First-principles data

C4H8F4MoN2O4Zn (P3121) | r²SCAN+rVV10 | mean Bader charge (F) -0.73 e
SrLaAsS (R3m) | r²SCAN+rVV10 | bulk over shear modulus 1.56 | longitudinal sound speed 4.76 km/s | transverse sound speed 2.79 km/s | mean sound speed 3.10 km/s | Debye temperature 301 K | minimum lattice thermal conductivity 0.61 W/(m K)